Calculated properties

ZnTe (F-43m) | an optimally tuned hybrid with spin-orbit coupling | calculated band gap 2.35 eV; vs experiment: band gap = 2.25 eV (cubic, 300 K)
U3GeSi4 (#38) | r²SCAN | volume 20.0 Å³/atom
Ti6Mg18O23 (#47) | DD-RSH-CAM | calculated excess of the least direct gap over the band gap by DD-RSH-CAM 0.18 eV
BeHgO2 (#2) | r2SCAN+rVV10 | density 7.89 g/cm³ | energy above competing phases 99 meV/atom | cohesive energy 4.22 eV/atom
RhY6Te5 (#12) | r2SCAN+rVV10 (remark: the magnetic order is undecided) | net moment 0.08 μB/atom
TaBiLi2O6 (#146) | HSE | calculated band gap 2.94 eV
graphane (CH) (#164) | r2SCAN+rVV10 | volume 6.4 Å³/atom
SrBaNa4O4 (#164) | r²SCAN | bulk modulus 66 GPa
Ca3(PO4)2 (R-3m), (0001) surface | r²SCAN | ionization energy 4.90 eV
iron(III) oxide (#60) | HSE | largest atomic moment 3.66 μB | magnetisation 0.00 T | lead of parallel spins over the best other order -335 meV per magnetic atom; vs experiment: Fe2O3 (maghemite): saturation magnetisation = 0.478 T (300 K); Fe2O3 (α, corundum, R-3c): ordered moment = 5 μB (for Fe)
InZnNaS3 (#160) | r²SCAN | energy of formation -1.05 eV/atom
GaRbC9Te2 (001) (#69) | r2SCAN+rVV10 | surface energy 0.12 J/m2
Ru7Ti6Sc (02-21) (#148) | r²SCAN | work function 3.93 eV
AlTe3 (10-13) (#164) | r2SCAN+D4 (remark: perhaps lowered by a distortion) | surface energy 0.18 J/m2
GaSnTaO6 (Pbcn) | HSE | calculated least direct gap 5.07 eV | density 7.80 g/cm³ | energy above competing phases 28 meV/atom
Y4CoAu3Pb4 (P-43m) | r²SCAN | bulk modulus 78 GPa